At the r²SCAN on r²SCAN+rVV10 geometries level, a C atom (bonded to 3 H and In; one of 3 alike) of intact adsorbed InMe3 on β-Si$_{3}$N$_{4}$(0001) termination carrying 6.0 OH + 6.0 NH per nm² (coverage 0.67 per nm²) (remark: the surface is metastable, as it has a lower form) shows a Bader charge of C (ground state) of -0.37 e, a Bader charge of C (with the core hole, counting its charge) of -1.21 e, an adsorbate's gain of Bader electrons with the core hole (which overstates the charge transfer) of 0.07 and a range of the initial-state C 1s shifts over the like atoms (highest less lowest) of 0.37 eV.
At the r²SCAN on r²SCAN+rVV10 geometries level, a C atom (in C12H31MoN4; bonded to N and 3 C; one of 2 alike) of reacted Mo(NtBu)2(NMe2)2 (turned into C12H31MoN4 (with H from the slab, on O)) on OH- and H-passivated Si(100)-2×1 (one of each per dimer, OH lining one side of the row and H the other) (coverage 0.42 per nm²) (remark: the surface is metastable, as it has a lower form; other products may be lower) shows a Bader charge of C (ground state) of 0.47 e, a Bader charge of C (with the core hole, counting its charge) of -0.66 e, an adsorbate's gain of Bader electrons with the core hole (which overstates the charge transfer) of 0.15 and a range of the initial-state C 1s shifts over the like atoms (highest less lowest) of 0.05 eV.
According to r²SCAN on r²SCAN+rVV10 geometries, a C atom (in C16H41HfN4, which has no bond to the surface; bonded to 2 H, N and C; C-N 1.46 Å, C-C 1.53 Å; one of 5 alike) of reacted Hf(NEt2)4 (turned into C16H41HfN4 (with H from the slab, with no bond to the surface)) on Ru(0001), with a full layer of H in fcc hollows (coverage 0.63 per nm²) (remark: other products may be lower) has a Bader charge of C (ground state) of 0.41 e and a range of the initial-state C 1s shifts over the like atoms (highest less lowest) of 0.69 eV.
At the r²SCAN on r²SCAN+rVV10 geometries level, a C atom (bonded to O and Mo; one of 4 alike) of intact adsorbed Mo(CO)6 on clean (111)-oriented Cu$_{2}$O surface (coverage 0.81 per nm²) (remark: another termination may be more stable; the surface is metastable, as it has a lower form; partly dissociated, with a bond stretched by over 18%; includes a rearrangement of the slab; a bond of the surface opens) shows a Bader charge of C (ground state) of 0.88 e and a range of the initial-state C 1s shifts over the like atoms (highest less lowest) of 0.26 eV.
At the r²SCAN on r²SCAN+rVV10 geometries level, a C atom (in CH3O; bonded to 3 H and O) of the adsorbed product of the step MeOH → OMe* + H* (MeOH dissociates at a bond to H) on clean (110)-oriented InAs surface (coverage 0.64 per nm²) (remark: the product may have lower forms) shows a Bader charge of C (ground state) of 0.61 e, a Bader charge of C (with the core hole, counting its charge) of -0.55 e and an adsorbate's gain of Bader electrons with the core hole (which overstates the charge transfer) of 0.20.
At the r²SCAN on r²SCAN+rVV10 geometries level, a C atom (in C6H18N3Ti; bonded to 3 H and N; C-N 1.44 Å) of the adsorbed product of the step Ti(NMe2)4 → Ti(NMe2)3* + NMe2* on adsorbate-free Ta (110) facet (coverage 0.81 per nm²) (remark: the product may have lower forms; the hole is probably overscreened in this small cell) shows a Bader charge of C (with the core hole, counting its charge) of -0.75 e and an adsorbate's gain of Bader electrons with the core hole (which overstates the charge transfer) of 0.67.
At the r²SCAN on r²SCAN+rVV10 geometries level, a C atom (bonded to 3 H and C; one of 2 alike) of intact adsorbed iPrOH on HfO$_{2}$(001) (monoclinic, fluorinated, bridging F: 7.6 nm⁻²) (coverage 0.95 per nm²) (remark: one of several forms of this termination; the surface is metastable, as it has a lower form) shows a Bader charge of C (ground state) of 0.09 e, a Bader charge of C (with the core hole, counting its charge) of -1.08 e, an adsorbate's gain of Bader electrons with the core hole (which overstates the charge transfer) of 0.08 and a range of the initial-state C 1s shifts over the like atoms (highest less lowest) of 0.26 eV.
At the r²SCAN on r²SCAN+rVV10 geometries level, a C atom (in C4F4; bonded to F and 2 C; C-F 1.34 Å, C-C 1.35 to 1.48 Å) of reacted hexafluorobutadiene (split into 2 × F (on Al) and C4F4 (on Al)) on adsorbate-free Al (111) facet (coverage 0.91 per nm²) (remark: other products may be lower) shows a Bader charge of C (ground state) of 0.62 e, a Bader charge of C (with the core hole, counting its charge) of -0.53 e and an adsorbate's gain of Bader electrons with the core hole (which overstates the charge transfer) of 0.63.
At the r²SCAN on r²SCAN+rVV10 geometries level, a C atom (bonded to 3 H and Si; one of 6 alike) of intact adsorbed SiMe3(NHSiMe3) on adsorbate-free Ge(100) with buckled Ge-Ge dimers in a p(2×2) arrangement (coverage 0.78 per nm²) shows a Bader charge of C (ground state) of -0.71 e, a Bader charge of C (with the core hole, counting its charge) of -1.43 e, an adsorbate's gain of Bader electrons with the core hole (which overstates the charge transfer) of 0.15 and a range of the initial-state C 1s shifts over the like atoms (highest less lowest) of 0.38 eV.
At the r²SCAN on r²SCAN+rVV10 geometries level, a C atom (bonded to 3 H and C; C-C 1.49 Å) of intact adsorbed acetylacetone (enol) on hydroxylated anatase TiO2(001), with 4.7 terminal OH per nm² (coverage 0.78 per nm²) (remark: the real surface's full reconstruction is left out) shows a Bader charge of C (ground state) of 0.03 e, a Bader charge of C (with the core hole, counting its charge) of -1.13 e and an adsorbate's gain of Bader electrons with the core hole (which overstates the charge transfer) of 0.09.
According to r²SCAN on r²SCAN+rVV10 geometries, a C atom (bonded to 3 H and C; 3.6 Å above the adsorbate-free surface's top heavy atom) of intact adsorbed AlEt3 on dried amorphous SiO2, with strained, exposed Si and 1.4 free OH per nm² (coverage 0.69 per nm²) (remark: one small patch, and a learned potential made the glass; the surface is metastable, as it has a lower form; at best metastable, as a reacted form is lower) has a Bader charge of C (ground state) of -0.02 e, a Bader charge of C (with the core hole, counting its charge) of -1.07 e and an adsorbate's gain of Bader electrons with the core hole (which overstates the charge transfer) of 0.05.
According to r²SCAN on r²SCAN+rVV10 geometries, a C atom (bonded to 3 H and N; one of 6 alike) of intact adsorbed SiH(NMe2)3 on distorted cubic TaN(100) without adsorbates (coverage 0.65 per nm²) (remark: the thin slab distorts; the surface is metastable, as it has a lower form) has a Bader charge of C (ground state) of 0.55 e and a range of the initial-state C 1s shifts over the like atoms (highest less lowest) of 0.24 eV.